First-principles data

Calculations on orthorhombic Y2Co3Ga9 [Cmcm] with DFT (r2SCAN) yield an enthalpy of formation of -0.46 eV per atom. With DFT (r2SCAN), we obtain for monoclinic Sc2Ta4C3P3 [C2/c] an enthalpy of formation of -0.98 eV per atom. With r2SCAN+U+rVV10, we obtain for tetragonal K2WOCl5 [I4mm] an enthalpy of formation of -1.77 eV per atom. Calculations on monoclinic Zr2PtSi2 [C2/m] with DFT (r2SCAN) yield an enthalpy of formation of -1.09 eV per atom.